DFT results

trigonal Ba2SrTi3O9 in No. 156; rigid-ion Morse (force field) (remark: doubtful); volume 12.6 Å³/atom
rock-salt HfC in Fm-3m; DFT (PBEsol); volume 12.2 Å³/atom
trigonal ordered W0.5Mo0.5Se1.5S0.5 in No. 156; PBE+D3(BJ); volume 19.1 Å³/atom
SnGeTe2 in Pm; DFT (PBEsol); volume 29.1 Å³/atom